Crystal & Space group & Case & Functional & E$_{vac}$ − E$_{CBM}$ [eV] \\
\hline
strontium hafnium oxide & #63 & (001) surface plane, O termination above Hf$_2$O$_2$, from the bulk band edges & hybrid DFT (HSE06) & 0.9 \\
Sr$_2$Sn & #62 & (100) surface plane, Sr termination above Sr and 2 Sn, from the bulk band edges & DFT (r2SCAN) & 1.8 \\